Ba3Hf2ZrO9 [P-3m1, #164], Cl substitutional on O (Cl(O)) (next to 1 Hf and 1 Zr), 1-in-18 replacement
functional: r2SCAN
a-axis lattice constant: 5.968 Å
c-axis lattice parameter: 7.353 Å
⟨d⟩ from the doped site to its 2 NNs: 2.533 Å
atomic volume change ΔΩ/Ω_0: 3.509 %

Y2Pt2Pd4B [I4/mmm, #139]
functional: r2SCAN
a-axis lattice constant: 5.913 Å
c-axis lattice parameter: 8.359 Å

BaPdGa [P63/mmc, #194], Sr substitutional on Ba (Sr(Ba)), Sr doping level: 12.5%
functional: r2SCAN
a-axis lattice constant: 4.403 Å
c-axis lattice parameter: 9.621 Å
⟨d⟩ from the doped site to its 12 NNs: 3.465 Å
atomic volume change ΔΩ/Ω_0: -1.361 %

Cs2SeF2Cl4 [I4/mmm, #139], Bi substitutional on Se (Bi(Se)), 1-in-4 replacement
functional: r2SCAN
a-axis lattice constant: 7.154 Å
c-axis lattice parameter: 10.35 Å
⟨d⟩ from the doped site to its 2 NNs: 2.142 Å
atomic volume change ΔΩ/Ω_0: 1.248 %

In3Ga4AsSb6 [Cm, #8]
functional: r2SCAN
a-axis lattice constant: 7.663 Å
lattice parameter b: 4.424 Å
c-axis lattice parameter: 25.48 Å

In3Se2S2 [P-1, #2]
functional: r2SCAN
a-axis lattice constant: 3.890 Å
lattice parameter b: 6.738 Å
c-axis lattice parameter: 6.776 Å
volumetric mass density: 5.590 g/cm3
⟨d_NN⟩: 2.688 Å
average bond length from Se to its 4 closest atoms: 2.764 Å

Al3BP3As [Pmm2, #25]
functional: HSE06
a-axis lattice constant: 3.696 Å
lattice parameter b: 3.708 Å
c-axis lattice parameter: 21.75 Å
volumetric mass density: 2.893 g/cm3
⟨d_NN⟩: 2.268 Å
minimum atomic pair distance r_min: 2.128 Å

Hf2Si [I4/mcm], Cd substituting for Si, 25% Cd
functional: r2SCAN
a-axis lattice constant: 6.623 Å
c-axis lattice parameter: 5.293 Å
⟨d⟩ from the doped site to its 10 NNs: 2.859 Å
atomic volume change ΔΩ/Ω_0: 4.408 %

Sn5Ge2Si5 [Pm, #6]
functional: r2SCAN
a-axis lattice constant: 7.313 Å
lattice parameter b: 4.194 Å
c-axis lattice parameter: 10.35 Å
β angle of the conventional unit cell: 90.12 degrees

Pt4Cu2Al9 [P-1, #2]
functional: r2SCAN
a-axis lattice constant: 4.203 Å
lattice parameter b: 6.631 Å
c-axis lattice parameter: 8.827 Å

In5Al2P7 [P1, #1], Mg substitutional on In (Mg(In)) (site 3 of 5), 1-in-10 replacement
functional: r2SCAN
a-axis lattice constant: 4.042 Å
lattice parameter b: 7.074 Å
c-axis lattice parameter: 12.33 Å
⟨d⟩ from the doped site to its 4 NNs: 2.522 Å
atomic volume change ΔΩ/Ω_0: -0.428 %

NbGaF6 [P-1, #2]
functional: PBEsol
a-axis lattice constant: 5.759 Å
lattice parameter b: 5.759 Å
volumetric mass density: 2.974 g/cm3
⟨d_NN⟩: 1.989 Å
average bond length from Nb to its 6 closest atoms: 1.907 Å

MgAu6Ag [P-6m2, #187], Li substitutional on Au (Li(Au)) (site 2 of 2), 1-in-18 replacement
functional: r2SCAN
a-axis lattice constant: 5.781 Å
c-axis lattice parameter: 4.769 Å
⟨d⟩ from the doped site to its 12 NNs: 2.875 Å
atomic volume change ΔΩ/Ω_0: -0.769 %

RbFeS2O8 [P-3, #147], N substitutional on O (N(O)) (4-fold site), 1-in-24 replacement
functional: r2SCAN
remark: not the ground state
a-axis lattice constant: 4.886 Å
c-axis lattice parameter: 8.374 Å
mean dopant–nearest-neighbour distance: 1.543 Å
atomic volume change ΔΩ/Ω_0: 1.229 %

Rb2TlCl5 [I4mm, #107]
functional: HSE06
a-axis lattice constant: 7.788 Å
c-axis lattice parameter: 9.429 Å
volumetric mass density: 3.209 g/cm3
⟨d_NN⟩: 2.759 Å
average bond length from Rb to its 10 closest atoms: 3.693 Å

MgPtPdAu [Pmmm, #47]
functional: r2SCAN
a-axis lattice constant: 3.920 Å
lattice parameter b: 4.007 Å
c-axis lattice parameter: 4.019 Å